Computed values

Within r²SCAN, zirconium carbide (ZrC) (P6₃mc) (constrained to the SnC lattice) is found to have a mean nearest-neighbour (NN) spacing of 2.179 Å and an average nearest-neighbor distance at the 4-coordinate Zr site of 2.186 Å.